## monoclinic V2CuGa (P2_1/m)
HSE06 hybrid DFT results
near-Fermi-level density of states (DOS, window half-width ≈ 0.2 eV): 0.318 states/eV per atom

## Sc2Ni2In, (100) film, about 7 Å thick (on the ordered crystal's own axes), with Cu for the outermost Ni
vdW-DF2 results
calculated bandgap energy: 0.0 eV

## orthorhombic Ti5Ta5Si6 (Amm2), neutral vacancy on the Ta sublattice (V_Ta) (next to 5 Si, 4 Ta and 6 Ti), 32-atom host supercell, chemical potentials taken from the elemental phases
r2SCAN meta-GGA results
formation energy E_f: 3.0 eV

## orthorhombic TiTa (Cmmm)
optPBE-vdW results
near-Fermi-level density of states (DOS, window half-width ≈ 0.2 eV): 1.746 states/eV per atom